Computed values

Sn2PbSiO8 in Imm2 was studied in PET-MAD-S 1.6 (machine-learned potential), where its bulk modulus equals 198 GPa.